Formula	Space group	Theory	Result
Hf1 N3 Zr2	P-6m2, No. 187	BEEF-vdW	formation energy per atom -1.65 eV atom⁻¹
Ge1 O4 Pt1	I41md, No. 109	SevenNet-l3i5 (machine-learned potential)	lowest optical phonon frequency at Γ (imaginary shown as negative) 51.06 cm-1